Computed values

Ni substituting for Ru in YRuP in P-62m (1 in 9) was studied in r2SCAN, where its electronic DOS in a window of about ±0.4 eV centered on the Fermi energy equals 0.357 states/eV per atom.
A substitutional nickel impurity at the palladium site in Y₃PdAg₂ in P4/mmm (1 in 4) was studied in r²SCAN+rVV10, where its electronic DOS in a window of about ±0.4 eV centered on the Fermi energy equals 0.686 states/eV per atom.
Within r²SCAN+rVV10, a substitutional nickel impurity at the cobalt site in Co₂AlSi₂ in P3̄m1 (1 in 18) is found to have an electronic DOS in a window of about ±0.4 eV centered on the Fermi energy of 0.292 states/eV per atom.
Within optB88-vdW, dinickel boride in I4/mmm is found to have an electronic DOS in a window of about ±0.4 eV centered on the Fermi energy of 0.413 states/eV per atom.
Within r2SCAN, corundum-type titanium sesquioxide is found to have an electronic DOS in a window of about ±0.4 eV centered on the Fermi energy of 0.533 states/eV per atom.
Within LDA, MoSi2-type Ti₂Pd is found to have an electronic DOS in a window of about ±0.4 eV centered on the Fermi energy of 0.807 states/eV per atom.
A neutral antimony-on-indium antisite (site 1 of 3) in ordered InAs₀.₄Sb₀.₆ in C2/m (30-atom cell) was studied in optPBE-vdW, where its electronic DOS in a window of about ±0.4 eV centered on the Fermi energy equals 0.505 states/eV per atom.
Within PBEsol, a neutral cesium interstitial in Cs₂NaVI₆ in P3̄m1 (30-atom cell) is found to have an electronic DOS in a window of about ±0.4 eV centered on the Fermi energy of 0.381 states/eV per atom, a spin polarisation of the electronic states near the Fermi level of 99.91 %, a M_tot per cell of 7 μ_B and a maximum local spin moment of 2.226 μ_B.